Simulation summary

CoFe3Ni8 (Fmmm); r²SCAN; volume: 10.9 Å³ per atom
Ni2Zr2Ge3 (Cmcm), (0 1 0) face, slab thickness = 8.5 Å; HSE; work function: 4.27 eV
In3Ga3SSe5 (Cm), two-dimensional crystal, 2L; DFT-LDA; theoretical smallest direct gap: 1.145 eV
Pb3Zn2S2Te3 (Cm), neutral tellurium-site vacancy (site 2 of 3), 30-atom simulation cell; HSE; mean outward shift of the defect site's first shell of neighbours: -0.562 Å; largest shift of a host atom: 0.808 Å
Mo2Re2S7Se (Pm), neutral molybdenum-site vacancy (next to 5 S and 1 Se), 24-atom simulation cell; r²SCAN+D3(BJ); mean outward shift of the defect site's first shell of neighbours: -0.041 Å; largest shift of a host atom: 0.460 Å
LiFeSn2O6 (C2/c), (0 0 1) face, slab thickness = 11.0 Å; PBEsol+DMFT (remark: not the ground state); largest lasting moment of a d shell in the paramagnet: 4.735 μB; largest instantaneous moment of a d shell: 4.760 μB
Ir2MnTe6 (C2/m); PET-OMat-S (machine-learned potential); bulk modulus: 87 GPa
Co2CuAl3 (P4/mmm), (1 1 0) face, slab thickness = 8.0 Å; GGA-PBEsol; theoretical band gap: 0.00 eV
PdNi4 (I4/m), (1 1 0) face, slab thickness = 12.0 Å; r²SCAN; mean distance to the nearest neighbour: 2.442 Å; distance between the film's outermost nuclei: 10.98 Å; shortest distance between two atoms: 2.410 Å
Y3ZnAl2 (P4/mmm), nickel incorporated on the aluminum sublattice, 1/8 substitution; SevenNet-l3i5 (machine-learned potential); substitution energy: 0.27 eV
LuGe2TaO8 (I-4), neutral oxygen-site vacancy (site 2 of 2), 24-atom host supercell, chemical potentials taken from the elemental phases; HSE; defect formation energy: 3.80 eV
CaAu2In (Fm-3m), gallium incorporated on the gold sublattice, 1/16 substitution; r²SCAN+SOC (remark: doubtful); substitution energy: 0.67 eV
Ru7Ni3 (P-6m2); r²SCAN; lattice constant a: 2.673 Å; lattice constant c: 20.68 Å
Ti3In2 (R-3m); GGA-PBEsol; bulk modulus: 109 GPa
LiH2N (C2/c), two-dimensional crystal, layer count 1; PET-OMAD-S+D3(BJ) (machine-learned potential); cleavage energy: 0.35 J/m²
SrAgSbSe3 (P21/m); WC; theoretical band gap: 0.65 eV